Simulation summary

Calculations on Y4CS3 (space group Cmmm, No. 65) with r²SCAN+rVV10 yield a formation energy per atom of -2.0 eV atom⁻¹. Calculations on a (11-22)-oriented Ta2MgN3 surface (space group P6_3/mcm, No. 193) with r2SCAN yield a γ_surf of 2.5 J m-2. Calculations on a (010)-oriented LuYO4 surface (space group Cm, No. 8) with the study of adsorption in HSE06+D4 (starting from r²SCAN's structures) yield a ΔE_ads(OH) at the HSE06-D4 level of 0.35 eV. Calculations on GaSiSe3 (space group R-3) with r²SCAN+rVV10 yield a compression modulus of 37 GPa.